Simulation summary

[ωB97M-V/SMD//B3LYP-D4] hydrolysis of the Si-Si bond in Si(SiH3)F2-SiH3 (a cluster model of silicon) in aqueous solution, no extra explicit H2O, [etchant] = 1 M, direct route, no adduct (remark: this method missed its lab check): electronic energy ΔE of the prereaction complex referenced to the free reactants = -17.6 kJ/mol, electronic energy of the transition state relative to the separated reactants (Si-O forms, Si-Si breaks and H transfer) = 112.9 kJ/mol, electronic energy of the exit-channel complex relative to the separated-reactant asymptote = -128.8 kJ/mol
[ωB97M-V/SMD//B3LYP-D4] the aqueous cleavage of the Ge-O bond of GeF3-OSi(OH)3 (a cluster model of a silicate of Ge) by water, 3 further explicit waters, in pure water, associative path (remark: this method missed its lab check): electronic energy ΔE of the prereaction complex referenced to the free reactants = -49.2 kJ/mol, electronic energy of TS1 (Ge–O bond formation) relative to the isolated reactants = -45.3 kJ/mol, electronic energy of adduct IM1 with respect to the separated reactants = -98.0 kJ/mol, TS2 electronic energy referenced to the free reactants (Ge-O bond-forming step) = -81.2 kJ/mol, electronic energy ΔE of intermediate 2 (adduct) referenced to the free reactants = -127.1 kJ/mol, relative electronic energy of TS3 (transfer of 2 H, separated reactants = 0) = -85.0 kJ/mol
[ωB97M-V/SMD//B3LYP-D4] aqueous cleavage of the Si-H bond of Si(OH)-H on an edge of a ten-atom cage cut from silicon and capped with H, as on a (100) face (a cluster model of silicon) by acid hydrolysis with H3O⁺, 3 more waters included explicitly, 1 mol dm⁻³ etchant, proceeds directly with no adduct (remark: this method missed its lab check; probably too high, as the hydronium must stay beside the bond): electronic energy ΔE of the prereaction complex referenced to the free reactants = -37.9 kJ/mol, electronic energy of the transition state relative to the separated reactants (Si-O forms, Si-H breaks and H transfer) = 64.4 kJ/mol, electronic energy of the exit-channel complex relative to the separated-reactant asymptote = -79.3 kJ/mol
[ωB97M-V/SMD//B3LYP-D4] NH3-assisted hydrolysis of the Si-H bond in Si(GeH3)3-H, a SiGe cluster model, in water, 3 additional explicit water molecules, 1 M etchant, associative mechanism (remark: this method missed its lab check): electronic energy ΔE of the prereaction complex referenced to the free reactants = -30.3 kJ/mol, electronic energy change from the isolated reactants to the first TS (silicon–oxygen bond formation and hydrogen transfer) = 24.6 kJ/mol, electronic energy ΔE of the addition intermediate referenced to the free reactants = 6.4 kJ/mol, electronic energy change from the separated reactants to the second transition state, in which the Si–H bond is cleaved and H is transferred = 56.9 kJ/mol, electronic energy of the exit-channel complex relative to the separated-reactant asymptote = -56.0 kJ/mol
[ωB97M-V/SMD//B3LYP-D4] Si–N bond cleavage in the silicon nitride cluster model Si(NH2)F2-N(SiH3)2 by two HF molecules in aqueous solution, 3 additional explicit water molecules, 1 M preassociated etchant, associative pathway (remark: this method missed its lab check): electronic energy ΔE of the prereaction complex referenced to the free reactants = -20.8 kJ/mol, electronic energy of adduct IM1 with respect to the separated reactants = -102.9 kJ/mol, ΔE_TS2 vs. isolated reactants, Si-F formation + H transfer = -97.2 kJ/mol, electronic energy ΔE of intermediate 2 (adduct) referenced to the free reactants = -143.7 kJ/mol, relative electronic energy of TS3 (transfer of 2 H, separated reactants = 0) = -127.3 kJ/mol, ΔE(IM3, adduct) relative to separated reactants = -182.7 kJ/mol